Computed values

## low quartz (silica), fluorine dopant on an oxygen site paired with a vacant silicon site, charge 0, spin 1/2, about C1 symmetry, nucleus: O with 2 Si at 1.61 to 1.62 Å, 2.52 Å from the atom with the most spin
hybrid DFT (HSE06) results
isotropic hyperfine interaction with the oxygen-17 nucleus: -2.97 MHz
¹⁷O dipolar hyperfine coupling T (A∥ = a_iso + 2T): -10.3 MHz
quadrupolar coupling constant χ of oxygen-17: -5.08 MHz
asymmetry parameter of the electric-field-gradient (EFG) tensor: 0.46
∫(ρ↑ − ρ↓) dV over the atom's Voronoi cell: 0.053 electrons
l = 0 projected spin population in the atom's PAW sphere: 0.001 electrons